DFT results

## R3m phase of InGaZnO4 with lead impurities occupying 6.25% of the indium lattice sites (7.7×10²⁰ per cm³), crystal with Ga and Zn in separate layers, periodic array of neutral dopants, at the undoped r2SCAN lattice, site symmetry 3m
r²SCAN results
remark: not checked against measurements
mean nearest-neighbor distance of Pb: 2.312 Å
shortest nearest-neighbor distance of Pb: 2.307 Å
longest nearest-neighbor distance of Pb: 2.318 Å
displacement of Pb from the lattice site: 0.08 Å
magnetic moment per dopant: 0.93 μB
mean nearest-neighbor distance of the replaced atom in the undoped host: 2.188 Å

## O-precovered Ru(0001) (0.25 ML, hcp sites, 2×2), surface Ru atom (bonded to O and 9 Ru, and to Cl of the adsorbate; 1.1 Å below the adsorbate-free surface's top heavy atom; one of 2 alike) beside intact adsorbed WOCl4, coverage 0.99 per nm²
r2SCAN+rVV10 results
remark: at best metastable, as a reacted form is lower
bond length Ru-O: 2.02 Å
shortest bond length Ru-Ru: 2.58 Å
longest bond length Ru-Ru: 2.85 Å
bond length Ru-Cl (to the adsorbate): 2.47 Å

## the gas-phase reaction Hf(N(CH3)2)3Cp + SiH3NHSiH3 → Hf(N(SiH3)2)(N(CH3)2)2Cp + HN(CH3)2, second reactant: a molecular model of an imide bridge; surface modeled: silicon nitride
ωB97M-V//ωB97X-D3(BJ) results
remark: not checked against measurements
Gibbs energy of reaction at 200 °C and 1 bar: -27.7 kJ/mol
Gibbs energy of reaction at 300 °C and 1 bar: -25.9 kJ/mol
Gibbs energy of reaction at 400 °C and 1 bar: -24.2 kJ/mol

## bilayer of a-HfO2 on top of a-In3GaZn2O8, O vacancy with added NH (charge +6; 0.7 Å into the amorphous In3GaZn2O8 from the interface; nearest its centre are H at 1.2 Å, N at 1.2 Å and O at 1.3 Å) in a stack
PBEsol on HSE06 geometries results
remark: atoms' shifts narrowly missed their lab check; one small model of the interface; includes a wider rearrangement of the stack; atoms move off their sites; the passivant doesn't stay bonded at the defect; a lower structure may be missing
initial-state O 1s binding-energy shift caused by the defect (one atom 1.3 Å from the defect's centre): 3.60 eV
initial-state O 1s binding-energy shift caused by the defect (one atom 1.6 Å from the defect's centre): 3.63 eV
initial-state O 1s binding-energy shift caused by the defect (one atom 2.0 Å from the defect's centre): 1.97 eV
initial-state O 1s binding-energy shift caused by the defect (one atom 2.1 Å from the defect's centre): 0.71 eV
initial-state Zn 2p binding-energy shift caused by the defect (one atom 2.6 Å from the defect's centre): 1.12 eV
initial-state In 3d binding-energy shift caused by the defect (one atom 2.8 Å from the defect's centre): 0.98 eV